Relaxed structures from a DFT study of interstitial O near the interface of Al2O3 on Ga-terminated GaAs(001)

They can include metastable forms and reference structures, such as a clean host or a free molecule. Learned potentials proposed many of the starting structures, and made any amorphous part.

A periodic cell (Al56As48Ga56H2O96), relaxed in r2SCAN:
258
Lattice="11.3358 0 0 0 11.3358 0 -0.0466 0.1965 31.2178" pbc="T T T"
Ga 8.089 2.648 0.221
O 1.763 4.097 0.231
Ga 8.657 8.705 0.165
Ga 2.598 8.846 0.237
Ga 5.154 0.39 0.338
Ga 5.797 5.475 0.349
Ga 0.127 11.256 0.33
O 6.694 1.222 0.793
Ga 2.856 2.89 0.972
As 9.814 4.309 1.332
As 1.31 7.162 1.48
As 7.071 7.257 1.489
As 4.129 10.086 1.758
As 9.898 10.051 1.76
As 1.324 1.343 1.928
As 4.385 4.388 1.98
As 7.394 1.771 2.395
Ga 8.485 5.732 2.912
Ga 11.211 2.997 2.989
Ga 5.652 8.602 3.023
Ga 2.728 5.836 3.05
Ga 11.325 8.528 3.058
Ga 2.776 0.044 3.322
Ga 8.586 11.304 3.393
Ga 5.67 3.035 3.517
As 1.343 4.355 4.464
As 9.871 7.122 4.456
As 4.191 7.235 4.479
As 9.951 1.583 4.619
As 1.34 9.93 4.605
As 7.019 9.919 4.602
As 4.185 1.502 4.684
As 7.17 4.507 4.659
Ga 11.289 5.754 5.921
Ga -0.005 0.1 5.998
Ga 5.642 0.071 6.024
Ga 2.729 2.959 5.986
Ga 8.504 2.968 6.026
Ga 5.615 5.854 5.964
Ga 8.47 8.503 5.961
Ga 2.805 8.581 5.992
As 4.206 4.38 7.347
As 9.875 9.995 7.347
As 1.376 1.511 7.432
As 7.059 1.529 7.389
As 9.911 4.367 7.419
As 1.368 7.163 7.372
As 7.033 7.184 7.438
As 4.205 10.001 7.416
Ga 2.8 0.086 8.832
Ga 8.479 0.085 8.772
Ga 5.608 2.945 8.782
Ga 11.28 2.921 8.828
Ga 8.451 5.743 8.824
Ga 2.799 5.773 8.786
Ga 5.626 8.612 8.84
Ga 11.297 8.603 8.79
As 4.22 1.513 10.211
As 9.864 1.483 10.229
As 1.385 4.348 10.176
As 7.026 4.331 10.237
As 4.188 7.198 10.229
As 9.86 7.195 10.2
As 1.373 10.004 10.247
As 7.066 10.038 10.201
Ga 5.655 0.097 11.616
Ga 2.764 2.92 11.584
Ga 8.411 2.862 11.646
Ga 5.617 5.792 11.63
Ga 11.309 5.774 11.563
Ga 8.45 8.612 11.625
Ga 11.296 0.097 11.666
Ga 2.784 8.593 11.699
As 9.903 4.318 12.924
As 4.156 4.349 12.96
As 6.993 7.26 13.049
As 1.386 1.54 13.057
As 7.003 1.462 13.123
As 1.334 7.131 13.063
As 4.267 10.041 13.051
As 9.885 9.982 13.064
Ga 8.493 5.764 14.238
Ga 2.892 0.168 14.435
Ga 5.492 2.951 14.407
Ga 11.28 2.988 14.439
Ga 2.78 5.699 14.448
Ga 11.311 8.591 14.504
Ga 8.439 11.315 14.507
Ga 5.551 8.609 14.602
As 6.997 4.448 15.568
As 9.875 1.497 15.799
As 9.834 7.046 15.817
As 1.586 9.975 15.772
As 4.004 7.186 15.893
As 4.12 1.652 15.986
As 1.358 4.316 15.953
As 7.09 9.954 16.09
Ga 8.222 2.9 16.877
Ga 0.222 0.194 16.963
Ga 5.62 5.811 17.036
Ga 5.813 0.4 17.21
Ga 0.159 5.981 17.312
Ga 8.207 8.016 17.338
Ga 2.376 2.721 17.594
Ga 2.643 8.58 17.667
O 6.989 1.787 17.869
O 6.664 7.152 17.94
O 0.901 7.683 17.889
H 5.036 4.739 18.028
O 1.285 1.238 18.179
O 8.696 3.709 18.441
O 11.158 10.409 18.413
O 4.309 8.395 18.625
O 4.78 11.231 18.67
Al 11.102 8.702 18.801
O 11.245 5.094 18.915
O 9.427 8 18.851
O 2.818 3.892 18.983
O 2.31 9.983 19.203
Al 7.535 2.439 19.484
Al 5.813 7.62 19.523
Al 1.11 11.29 19.542
Al 10.021 3.881 19.661
Al 4.015 9.753 19.767
Al 5.203 0.793 20.086
O 6.381 3.782 20.068
Al 4.378 4.054 20.062
Al 1.378 4.756 20.11
O 4.909 6.062 20.202
O 6.914 0.758 20.296
O 9.125 2.31 20.291
O 0.332 3.172 20.327
O 1.87 6.606 20.266
O 7.335 6.91 20.388
O 6.068 9.308 20.408
Al 8.876 7.683 20.569
O -0.024 8.602 20.579
O 4.343 2.235 20.668
O 9.043 4.915 20.848
Al 7.23 5.199 20.794
O 10.889 11.283 20.759
O 1.846 0.887 20.985
Al 3.455 6.704 21.019
O 3.825 8.452 21.142
O 8.729 9.363 21.099
Al 7.324 10.498 21.175
O 4.276 11.018 21.162
Al 9.729 1.129 21.335
O 3.069 4.658 21.252
Al 0.566 7.075 21.4
Al 0.887 2.213 21.649
O 0.31 5.29 21.648
Al 10.395 9.804 21.578
Al 3.38 1.186 21.795
O 9.884 7.133 22.038
O 8.56 0.24 22.203
Al 5.009 9.281 22.229
Al 9.988 5.259 22.384
O 6.752 5.215 22.51
O 10.757 1.852 22.602
O 2.147 2.75 22.799
O 6.462 10.329 22.814
O 3.528 6.559 22.892
Al 2.958 4.492 23.01
O 1.04 7.683 23.011
O 6.025 7.872 23.003
O 6.663 2.122 23.227
O 9.011 3.858 23.3
Al 5.375 6.189 23.298
O 10.738 9.687 23.312
O 3.968 0.854 23.432
Al 7.221 3.802 23.491
O 4.613 4.379 23.584
O 3.711 9.408 23.588
Al 7.645 0.34 23.727
Al 10.637 7.616 23.817
Al 2.637 7.918 23.785
Al 9.827 2.457 23.985
O 10.624 5.821 24.02
Al 7.135 8.847 24.059
Al 5.322 1.627 24.234
O 1.471 0.688 24.255
Al 3.057 10.898 24.434
O 2.016 4.446 24.544
O 8.232 10.185 24.547
Al 0.363 10.667 24.46
Al 1.519 2.578 24.587
O 8.757 7.804 24.665
O 8.745 1.389 24.812
O 11.14 3.085 24.949
O 1.746 9.688 25.01
O 6.795 4.218 25.139
O 5.271 6.288 25.053
O 6.398 0.495 25.16
Al 4.983 4.458 25.373
Al 10.85 4.804 25.398
O 4.663 2.653 25.477
O 2.316 7.18 25.462
Al 9.46 9.378 25.493
O 11 8.162 25.564
O 6.102 8.943 25.583
O 10.59 10.77 25.811
O 3.965 11.406 25.906
Al 2.23 5.457 26.011
Al 1.315 8.455 26.221
O 2.004 2.307 26.346
O 9.369 5.129 26.326
Al 5.832 7.331 26.32
Al 5.63 10.515 26.313
Al 7.773 1.142 26.386
Al 8.939 7.091 26.496
Al 3.681 1.742 26.559
O 3.745 4.853 26.631
Al 7.577 4.565 26.703
O 0.611 5.229 26.731
O 7.313 6.498 26.798
O 7.895 2.774 27.013
O 8.855 8.905 27.086
Al 10.514 11.089 27.538
O 6.667 11.464 27.547
O 4.608 7.217 27.58
Al 0.831 2.306 27.739
O 9.052 0.683 27.764
O 6.033 4.515 27.801
O 2.048 8.987 27.759
O 4.77 9.812 27.757
O 0.669 0.563 28.003
O 10.644 3.162 27.969
O 9.909 6.909 28.001
Al 10.371 5.166 28.106
O 4.316 1.675 28.175
Al 4.498 5.525 28.252
Al 8.989 2.628 28.399
Al 3.719 8.516 28.371
O 10.978 9.707 28.51
O 8.603 4.493 28.743
Al 4.741 11.282 28.676
Al 9.632 8.546 28.762
Al 1.384 10.342 28.91
O 1.83 2.859 29.08
O 3.006 5.413 29.087
O 2.971 11.292 29.235
Al 7.624 11.416 29.185
Al 6.93 4.827 29.299
Al 3.091 1.723 29.478
O 0.084 5.35 29.579
O 8.395 9.827 29.702
O 8.259 1.806 29.837
Al 1.7 4.588 29.773
O 5.667 6.003 29.752
O 5.914 11.338 29.968
O 3.54 8.535 30.06
H 10.765 0.956 30.413
O 9.796 7.749 30.475
O 1.175 10.146 30.709
O 6.879 4.18 30.934
O 3.874 1.952 31.008
Ga 10.864 6.277 31.149

A periodic cell (Al56As48Ga56H2O96), relaxed in r2SCAN:
258
Lattice="11.3358 0 0 0 11.3358 0 -0.0466 0.1965 31.2178" pbc="T T T"
O 1.711 4.077 0.243
Ga 8.678 8.71 0.16
Ga 2.593 8.825 0.236
Ga 8.305 2.629 0.296
Ga 5.694 5.649 0.293
Ga 0.159 11.257 0.327
Ga 5.273 0.497 0.478
Ga 2.837 2.898 0.989
As 9.847 4.295 1.397
As 1.268 7.153 1.47
As 7.062 7.295 1.479
As 4.115 10.069 1.706
As 9.903 10.066 1.741
As 6.976 1.445 1.883
As 4.363 4.448 1.92
As 1.327 1.335 1.952
Ga 8.448 5.73 2.909
Ga 11.222 2.963 3.03
Ga 2.697 5.837 3.034
Ga 11.303 8.534 3.048
Ga 5.601 8.62 3.014
Ga 8.449 0.031 3.213
Ga 5.714 2.986 3.306
Ga 2.795 11.346 3.305
As 9.846 7.124 4.434
As 9.839 1.557 4.524
As 1.336 4.354 4.462
As 4.162 7.223 4.463
As 7.001 9.951 4.546
As 4.217 1.52 4.601
As 7.133 4.438 4.57
As 1.327 9.921 4.586
Ga 11.264 0.095 5.92
Ga 2.748 2.946 5.941
Ga 5.59 5.806 5.9
Ga 11.266 5.753 5.905
Ga 8.448 8.527 5.917
Ga 5.627 0.084 5.985
Ga 8.47 2.952 5.983
Ga 2.784 8.573 5.98
As 4.195 4.367 7.327
As 9.854 9.993 7.321
As 1.345 1.499 7.353
As 7.041 1.524 7.372
As 9.883 4.353 7.38
As 1.348 7.156 7.359
As 7.01 7.167 7.366
As 4.191 10.007 7.38
Ga 2.767 0.085 8.787
Ga 8.463 0.081 8.754
Ga 5.595 2.939 8.769
Ga 11.271 2.911 8.783
Ga 8.43 5.743 8.783
Ga 2.785 5.764 8.766
Ga 5.611 8.598 8.792
Ga 11.278 8.602 8.771
As 4.194 1.504 10.182
As 9.859 1.48 10.203
As 1.369 4.335 10.151
As 7.015 4.332 10.215
As 4.178 7.194 10.204
As 9.841 7.186 10.175
As 1.359 10.003 10.224
As 7.049 10.022 10.172
Ga 11.296 5.768 11.543
Ga 5.637 0.087 11.59
Ga 2.751 2.915 11.57
Ga 8.407 2.862 11.625
Ga 5.607 5.79 11.615
Ga 8.436 8.605 11.608
Ga 11.286 0.095 11.651
Ga 2.775 8.592 11.678
As 4.147 4.345 12.949
As 9.897 4.314 12.916
As 1.378 1.535 13.049
As 1.326 7.126 13.046
As 6.985 7.254 13.04
As 4.256 10.037 13.039
As 9.874 9.976 13.05
As 6.993 1.456 13.097
Ga 8.488 5.759 14.235
Ga 2.885 0.164 14.433
Ga 5.488 2.946 14.398
Ga 11.276 2.984 14.436
Ga 2.775 5.7 14.442
Ga 11.307 8.589 14.496
Ga 8.43 11.313 14.496
Ga 5.545 8.608 14.595
As 6.994 4.441 15.566
As 9.871 1.49 15.795
As 9.832 7.043 15.816
As 1.583 9.97 15.774
As 4 7.187 15.892
As 4.118 1.647 15.987
As 1.358 4.314 15.954
As 7.082 9.953 16.087
Ga 8.22 2.892 16.881
Ga 0.223 0.193 16.969
Ga 5.618 5.811 17.035
Ga 5.807 0.397 17.226
Ga 0.16 5.979 17.316
Ga 8.206 8.016 17.34
Ga 2.377 2.723 17.606
Ga 2.647 8.581 17.683
O 6.992 1.779 17.878
O 6.664 7.151 17.944
O 0.903 7.679 17.9
H 5.029 4.74 18.022
O 1.287 1.238 18.186
O 8.702 3.696 18.445
O 11.165 10.408 18.421
O 4.313 8.398 18.641
O 4.78 11.233 18.692
Al 11.103 8.702 18.807
O 11.25 5.087 18.918
O 9.428 8.001 18.856
O 2.82 3.886 19.008
O 2.315 9.979 19.219
Al 7.539 2.432 19.494
Al 5.814 7.619 19.531
Al 1.117 11.291 19.555
Al 10.021 3.88 19.671
Al 4.017 9.748 19.794
Al 5.202 0.788 20.114
O 6.383 3.777 20.071
Al 4.387 4.044 20.083
Al 1.379 4.754 20.12
O 4.922 6.055 20.202
O 6.916 0.756 20.312
O 9.128 2.312 20.307
O 0.337 3.17 20.343
O 1.89 6.594 20.282
O 7.335 6.917 20.397
O 6.067 9.307 20.431
Al 8.879 7.685 20.577
O -0.016 8.598 20.584
O 4.35 2.232 20.698
O 9.036 4.924 20.847
Al 7.217 5.205 20.798
O 10.895 11.281 20.767
O 1.857 0.884 20.999
Al 3.475 6.681 21.047
O 8.736 9.367 21.104
O 3.832 8.437 21.168
Al 7.329 10.499 21.196
O 4.275 11.016 21.192
Al 9.737 1.128 21.348
O 3.102 4.658 21.287
Al 0.581 7.075 21.405
O 0.305 5.295 21.643
Al 10.403 9.801 21.586
Al 0.901 2.211 21.662
Al 3.384 1.191 21.835
O 9.886 7.139 22.046
O 8.565 0.244 22.221
Al 5.02 9.268 22.254
Al 9.988 5.263 22.382
O 6.738 5.201 22.513
O 10.773 1.841 22.616
O 2.177 2.733 22.811
O 6.469 10.323 22.836
O 3.552 6.546 22.925
Al 2.998 4.479 23.048
O 1.053 7.682 23.017
O 6.032 7.863 23.047
O 6.671 2.108 23.252
O 9.026 3.849 23.288
O 10.751 9.689 23.322
Al 5.388 6.17 23.363
O 3.99 0.86 23.475
Al 7.233 3.794 23.49
O 3.722 9.408 23.61
Al 7.647 0.348 23.746
O 4.629 4.365 23.681
Al 10.645 7.619 23.824
Al 2.65 7.917 23.793
Al 9.835 2.452 23.992
O 10.625 5.822 24.021
Al 7.136 8.858 24.089
O 1.491 0.69 24.27
Al 5.336 1.644 24.284
O 1.987 4.445 24.537
Al 0.381 10.672 24.465
Al 3.08 10.899 24.468
Al 1.532 2.568 24.604
O 8.24 10.195 24.563
O 8.78 7.818 24.671
O 8.75 1.397 24.832
O 11.148 3.071 24.962
O 1.757 9.697 25.028
O 6.859 4.226 25.132
O 5.302 6.284 25.115
O 6.412 0.494 25.205
Al 10.869 4.795 25.387
Al 5.053 4.457 25.503
O 2.316 7.188 25.465
Al 9.48 9.395 25.492
O 4.716 2.646 25.565
O 11.014 8.164 25.576
O 6.115 8.959 25.626
O 10.608 10.784 25.815
Al 2.214 5.466 25.991
O 3.976 11.396 25.956
Al 1.331 8.464 26.237
O 9.403 5.124 26.338
Al 7.774 1.149 26.407
O 2.027 2.305 26.366
Al 5.867 7.341 26.363
Al 5.638 10.523 26.37
Al 8.982 7.116 26.495
Al 3.703 1.735 26.619
O 3.691 4.862 26.644
Al 7.625 4.594 26.696
O 0.61 5.232 26.733
O 7.366 6.527 26.803
O 7.887 2.774 27.04
O 8.888 8.925 27.092
Al 10.53 11.086 27.544
O 5.969 4.573 27.619
O 4.607 7.245 27.592
O 6.663 11.499 27.618
O 9.059 0.674 27.778
Al 0.852 2.308 27.759
O 2.083 9.007 27.769
O 4.833 9.837 27.856
O 0.686 0.564 28.013
O 10.658 3.17 27.983
O 9.946 6.915 28
Al 10.396 5.172 28.081
O 4.346 1.695 28.24
Al 4.442 5.55 28.226
Al 9.001 2.647 28.417
Al 3.745 8.546 28.404
O 11.007 9.705 28.511
O 8.526 4.47 28.73
Al 9.658 8.547 28.764
Al 4.85 11.328 28.762
Al 1.416 10.358 28.911
O 1.853 2.842 29.107
O 2.983 5.433 29.117
Al 6.791 4.627 29.215
Al 7.705 11.446 29.214
O 3.018 11.277 29.258
Al 3.111 1.701 29.536
O 0.068 5.327 29.582
O 5.67 5.93 29.694
O 8.428 9.832 29.705
Al 1.693 4.573 29.786
O 8.413 1.79 29.905
O 3.558 8.459 30.093
O 6.022 11.454 30.086
O 6.123 3.334 30.262
H 10.832 0.969 30.404
O 9.799 7.735 30.475
O 1.189 10.139 30.704
O 3.84 1.889 31.097
O 7.007 4.257 31.11
Ga 10.864 6.267 31.132

A periodic cell (Al56As48Ga56H2O96, charge +1, net moment 1 μB), relaxed in r2SCAN:
258
Lattice="11.3358 0 0 0 11.3358 0 -0.0466 0.1965 31.2178" pbc="T T T"
Ga 8.695 8.743 0.14
Ga 8.121 2.785 0.233
Ga 5.966 5.751 0.183
Ga 2.578 8.83 0.207
Ga 0.111 11.237 0.276
O 2.182 4.085 0.366
Ga 5.321 0.363 0.485
Ga 2.888 2.574 1.059
As 9.792 4.304 1.362
As 4.049 5.203 1.508
As 1.151 7.274 1.488
As 7.136 7.372 1.516
As 4.079 10.029 1.72
As 9.861 10.111 1.729
As 6.968 1.439 1.836
As 1.226 1.253 1.981
O 4.261 3.458 2.03
Ga 8.435 5.746 2.908
Ga 11.168 2.991 3.001
Ga 5.592 8.626 3.038
Ga 11.181 8.592 3.083
Ga 8.43 0.069 3.201
Ga 2.492 6.066 3.153
Ga 5.574 2.794 3.274
Ga 2.734 11.278 3.336
As 1.304 4.355 4.441
As 6.945 4.431 4.42
As 9.799 1.593 4.517
As 9.793 7.116 4.46
As 4.12 7.288 4.514
As 6.982 9.98 4.545
As 1.247 9.909 4.627
As 4.126 1.44 4.66
Ga 11.205 0.121 5.94
Ga 8.341 2.984 5.905
Ga 11.226 5.75 5.918
Ga 5.523 5.798 5.895
Ga 8.399 8.535 5.932
Ga 5.591 0.053 6.028
Ga 2.703 2.949 5.96
Ga 2.726 8.602 6.045
As 9.79 4.349 7.332
As 4.149 4.366 7.333
As 9.808 10 7.327
As 1.291 1.515 7.363
As 6.997 1.537 7.362
As 1.3 7.147 7.377
As 6.953 7.162 7.352
As 4.146 10.013 7.425
Ga 2.722 0.108 8.812
Ga 8.419 0.091 8.758
Ga 5.557 2.941 8.778
Ga 11.191 2.923 8.77
Ga 2.741 5.761 8.785
Ga 8.384 5.751 8.777
Ga 5.566 8.584 8.811
Ga 11.233 8.607 8.784
As 1.309 4.333 10.142
As 4.158 1.516 10.194
As 9.815 1.483 10.205
As 6.98 4.337 10.213
As 4.138 7.184 10.216
As 9.797 7.187 10.173
As 1.321 10.007 10.228
As 7.009 10.023 10.168
Ga 11.258 5.773 11.548
Ga 5.604 0.088 11.596
Ga 2.706 2.925 11.572
Ga 8.371 2.869 11.631
Ga 5.576 5.789 11.627
Ga 8.4 8.611 11.612
Ga 11.252 0.1 11.656
Ga 2.741 8.595 11.686
As 9.866 4.316 12.918
As 1.348 1.536 13.049
As 4.113 4.346 12.95
As 1.296 7.128 13.047
As 6.957 7.255 13.043
As 4.229 10.035 13.041
As 9.846 9.976 13.048
As 6.965 1.457 13.098
Ga 8.464 5.764 14.242
Ga 2.86 0.165 14.432
Ga 5.462 2.948 14.398
Ga 11.25 2.987 14.439
Ga 2.749 5.704 14.447
Ga 11.284 8.594 14.499
Ga 8.409 11.316 14.497
Ga 5.524 8.611 14.602
As 6.972 4.44 15.568
As 9.854 1.488 15.796
As 9.823 7.04 15.817
As 1.566 9.968 15.773
As 3.986 7.184 15.898
As 4.105 1.641 15.983
As 1.341 4.311 15.952
As 7.072 9.951 16.085
Ga 8.209 2.896 16.881
Ga 0.213 0.195 16.971
Ga 5.612 5.815 17.044
Ga 5.806 0.398 17.218
Ga 0.158 5.98 17.319
Ga 8.208 8.017 17.344
Ga 2.376 2.72 17.597
Ga 2.648 8.574 17.683
O 6.984 1.782 17.881
O 6.667 7.15 17.945
O 0.901 7.681 17.895
H 5.03 4.749 18.044
O 1.284 1.239 18.183
O 8.712 3.69 18.446
O 11.165 10.412 18.426
O 4.321 8.392 18.644
O 4.791 11.227 18.689
Al 11.108 8.706 18.808
O 11.262 5.086 18.921
O 9.433 8.008 18.856
O 2.833 3.881 18.991
O 2.319 9.98 19.212
Al 7.556 2.429 19.494
Al 5.834 7.619 19.537
Al 1.123 11.294 19.552
Al 10.04 3.872 19.668
Al 4.021 9.75 19.784
Al 5.227 0.784 20.104
O 6.403 3.777 20.074
Al 4.401 4.041 20.07
Al 1.399 4.751 20.114
O 4.94 6.063 20.22
O 6.94 0.749 20.313
O 9.145 2.308 20.309
O 0.353 3.168 20.343
O 1.897 6.602 20.269
O 7.362 6.909 20.392
O 6.09 9.303 20.438
Al 8.903 7.683 20.581
O -0.011 8.596 20.586
O 4.371 2.228 20.69
Al 7.256 5.197 20.791
O 10.918 11.281 20.773
O 9.069 4.912 20.855
O 1.876 0.886 20.999
Al 3.481 6.698 21.027
O 8.755 9.359 21.125
O 3.839 8.45 21.165
Al 7.355 10.499 21.196
O 4.301 11.011 21.185
O 3.095 4.652 21.259
Al 9.763 1.131 21.352
Al 0.596 7.075 21.404
Al 10.422 9.804 21.596
Al 0.923 2.215 21.664
O 0.342 5.289 21.656
Al 3.408 1.18 21.82
O 9.913 7.127 22.054
O 8.598 0.239 22.224
Al 5.042 9.28 22.236
Al 10.023 5.256 22.39
O 6.787 5.203 22.511
O 10.799 1.842 22.624
O 2.186 2.742 22.821
O 6.499 10.328 22.842
O 3.567 6.546 22.903
Al 2.993 4.483 23.015
O 1.075 7.684 23.016
O 6.064 7.872 23.016
O 6.707 2.098 23.241
O 9.056 3.851 23.309
Al 5.418 6.185 23.296
O 10.778 9.694 23.331
O 4.008 0.846 23.461
Al 7.265 3.784 23.474
O 4.648 4.363 23.591
O 3.753 9.403 23.61
Al 7.692 0.345 23.751
Al 10.672 7.611 23.826
Al 2.677 7.914 23.779
Al 9.88 2.46 24.006
O 10.673 5.814 24.034
Al 7.174 8.861 24.06
O 1.521 0.697 24.306
Al 5.367 1.618 24.255
Al 0.403 10.677 24.475
Al 3.106 10.89 24.466
Al 1.574 2.571 24.623
O 2.061 4.44 24.565
O 8.274 10.19 24.574
O 8.815 7.806 24.67
O 8.791 1.4 24.842
O 11.194 3.079 24.977
O 1.781 9.693 25.022
O 6.84 4.184 25.127
O 5.341 6.271 25.056
O 6.452 0.506 25.208
Al 5.029 4.446 25.366
Al 10.922 4.802 25.411
O 4.71 2.644 25.503
O 2.36 7.179 25.464
Al 9.506 9.373 25.505
O 11.045 8.151 25.584
O 6.153 8.953 25.6
O 10.63 10.774 25.832
O 4.019 11.387 25.95
Al 2.295 5.462 26.012
Al 1.365 8.456 26.225
O 9.44 5.121 26.344
Al 5.902 7.332 26.309
Al 5.687 10.516 26.348
Al 7.825 1.176 26.414
O 2.077 2.321 26.403
Al 9.035 7.07 26.504
Al 3.749 1.729 26.601
O 3.808 4.862 26.644
Al 7.643 4.571 26.65
O 0.683 5.224 26.764
O 7.391 6.489 26.785
O 7.996 2.807 27.044
O 8.91 8.873 27.101
O 4.639 7.233 27.54
O 6.706 0.174 27.611
Al 10.579 11.106 27.553
O 9.11 0.695 27.817
Al 0.93 2.315 27.807
O 6.133 4.513 27.801
O 2.129 9.007 27.75
O 4.889 9.818 27.839
O 0.745 0.568 28.03
O 10.745 3.169 28.027
O 10.031 6.894 28.017
Al 10.517 5.156 28.144
O 4.406 1.687 28.219
Al 4.615 5.543 28.217
Al 9.071 2.675 28.446
Al 3.791 8.53 28.381
O 11.048 9.706 28.497
Al 9.705 8.542 28.747
Al 4.908 11.311 28.732
O 8.754 4.512 28.835
Al 1.469 10.355 28.886
O 1.914 2.83 29.198
O 3.226 5.335 29.193
Al 7.741 11.468 29.203
Al 7.068 4.909 29.254
O 3.083 11.266 29.257
Al 3.199 1.685 29.528
O 5.923 6.221 29.6
O 0.251 5.315 29.669
O 8.476 9.861 29.697
O 8.293 1.871 29.878
Al 1.891 4.567 29.884
O 3.53 8.434 30.068
O 6.058 11.411 30.075
H 10.78 0.976 30.377
O 9.8 7.735 30.463
O 1.203 10.17 30.677
O 6.87 4.295 30.906
O 3.981 1.864 31.076
Ga 10.855 6.284 31.14
